First-principles data

According to PBEsol on HSE06 geometries, C on N's site next to Si on N's site in β-Si3N4 (space group P63/m) (charge -1, spin 1/2, on the N site with 3 Si at a mean 1.73 Å and the N site with 3 Si at a mean 1.73 Å, about C1 symmetry, nucleus: Si with 4 N at 1.69 to 1.73 Å, 2.99 Å from the atom with the most spin) (remark: this charge is never the stable one; the isotropic part lacks core polarization) has a ²⁹Si a_iso of -57.6 MHz and an A_dip(²⁹Si) (A∥ = A_iso + 2A_dip) of -1.88 MHz.